Simulation summary

With HSE06 hybrid DFT, we obtain for the (10-10) surface of HfPd3Al2 in P-3m1 (7.7 Å film) a work function of 3.6 eV.
Calculations on Ni replacing Cu (Ni_Cu) in tetragonal BaCuPS4 in I-4, No. 82 (1-in-4 replacement) with PBEsol+DMFT yield a highest long-lived on-site d-electron moment in the paramagnetic (PM) phase of 0.953 μB and a largest instantaneous d-shell moment m_inst of 1.066 μB.